Simulation summary

K₃PS₂Se₂ (Fmm2) / PET-OMAD-S (machine-learned potential) / B_0 18 GPa
Y3ScCu4 (Im-3m), -1% biaxial strain in the (111) plane / SevenNet-0 (machine-learned potential) / E_strained − E_unstrained 1.298 meV per atom / half-trace of the in-plane stress tensor (compression negative) -1.035 GPa
Zn₅Fe₂Li₆ (I-43m) / DFT-PBE / lattice constant a 9.126 Å
Ba3NiP2O (P4/mmm) / DFT-r2SCAN / total magnetic moment per atom 0.3 μ_B/atom
rock-salt TiN (Fm-3m) / DFT-PBE / mean density of states in a window of roughly ±0.2 eV centred on E_F 0.406 states/eV per atom / average v_F 7.273 10⁵ m/s
Nb₂TaP₃ (Amm2) / SevenNet-l3i5 (machine-learned potential) (remark: without LO-TO splitting) / highest phonon wavenumber at q = 0 (without LO–TO splitting) 369 cm-1
ordered NbAs₀.₂₅P₀.₇₅ (Pmm2), uniaxial strain ε = -1.5% along [010] / SevenNet-l3i5 (machine-learned potential) / E_strained − E_unstrained 2.352 meV per atom / uniaxial stress (+ tensile, − compressive) -3.005 GPa
RuVSi (F-43m) / PET-OMat-S (machine-learned potential) / formation energy -0.3 eV per atom
MnTaGe₄ (C2/m), uniaxial strain ε = -1.2% along [010] / DFT-PBEsol / average volume per atom 15 Å³ per atom
PtSc2SnO6 (P-6m2) / DFT-PBEsol / theoretical density 6.627 g/cm³ / average nearest-neighbour interatomic distance 2.060 Å / lattice constant a 3.538 Å / c 11.55 Å / ⟨d⟩ from the Pt site to its 5 NNs 2.030 Å
SnPbO₂ (P4mm), uniaxial strain ε = +1.5% along [110] / HSE06@PBE / calculated band-gap energy 1.3 eV
Sn₅Ge₇ (C2), (010) in-plane biaxial strain of +3%, no out-of-plane cell relaxation / DFT-r2SCAN / E_strained − E_unstrained 13.56 meV per atom / half-trace of the in-plane stress tensor (compression negative) 2.883 GPa